Calculated properties

Q: What does r²SCAN give for the (010) CaMo2O7 surface in P21, No. 4?
A: The surface energy is 0.2 J/m².